First-principles data

surface-hydroxylated m-ZrO2(-111) (4.5 OH_br/nm²), surface Zr atom (bonded to 6 O, and to Se of the adsorbate; 1.7 Å below the adsorbate-free surface's top heavy atom) beside reacted H2Se (split into HSe (on Zr) and H (on O)), at a coverage of 0.75/nm² by HSE06 ΔSCF on r2SCAN+rVV10 geometries (remark: its lab check passed, but had no case like this; other products may be lower; less sure for a transition metal in a compound) -> Zr 3d5/2 chemical shift referenced to the substrate's own Zr 3d5/2 line -0.13 eV